r2SCAN on r2SCAN+rVV10 geometries run on free-standing rutile (P42/mnm) SnO2(110) slab with 6 cation layers, 2x1 cell, bare film, Ti-doped at 1 Sn sites, cell area 43 Å², dopants in the 2nd cation layer (remark: the same calculation in r2SCAN+rVV10 missed its lab check) finished: segregation energy from the film's middle (negative if favorable) = -0.090 eV per Ti